Computed values

rev-vdW-DF2 run on CdPbTeSe (space group P-6m2) finished: electronic density of states near the Fermi level (within about 0.2 eV) = 0.062 states/eV per atom
LDA run on CoPS3 (space group C2/m) finished: electronic density of states near the Fermi level (within about 0.2 eV) = 0.361 states/eV per atom
WC run on BaHfSe2 (space group R3m) finished: electronic density of states near the Fermi level (within about 0.2 eV) = 0.890 states/eV per atom, average Fermi velocity = 2.005 10⁵ m/s
PBE run on Ti2NbTa2C5 (space group R3m), +1% biaxial strain parallel to (10-10) finished: electronic density of states near the Fermi level (within about 0.2 eV) = 0.314 states/eV per atom, energy difference ΔE with respect to the unstrained lattice = 4.023 meV per atom, average in-plane stress (tensile positive) = 5.962 GPa
PBE run on Pd2Ni2SiGe3 (space group Pm), +2.4% biaxial strain in the (001) plane finished: electronic density of states near the Fermi level (within about 0.2 eV) = 0.303 states/eV per atom, energy difference ΔE with respect to the unstrained lattice = 8.626 meV per atom, average in-plane stress (tensile positive) = 3.671 GPa
RPBE run on L12 Pt3Ga (remark: doubtful) finished: electronic density of states near the Fermi level (within about 0.2 eV) = 0.620 states/eV per atom
PW91 run on WRu (space group P4/mmm) finished: electronic density of states near the Fermi level (within about 0.2 eV) = 1.019 states/eV per atom, average Fermi velocity = 5.864 10⁵ m/s
PBEsol run on LaGaSb2 (space group C2221) (remark: doubtful) finished: electronic density of states near the Fermi level (within about 0.2 eV) = 0.229 states/eV per atom